Computed values

According to HSE06, a neutral vacancy on the O sublattice in MgGaO(BO3) in Pnma has a change in net spin moment caused by a single vacancy of 0.00 μB.
At the r2SCAN level, a neutral vacancy on the In sublattice in ordered ScIn0.75Al0.25 in Im-3m shows a change in net spin moment caused by a single vacancy of 0.00 μB.
According to r2SCAN+rVV10, a neutral vacancy on the Ga sublattice in rubidium gallium telluride (RbGaTe2) in I4/mcm has a change in net spin moment caused by a single vacancy of 1 μB.
According to r2SCAN, a neutral vacancy on the In sublattice in ordered InAs0.25P0.75 in Amm2 has a change in net spin moment caused by a single vacancy of 2.18 μB.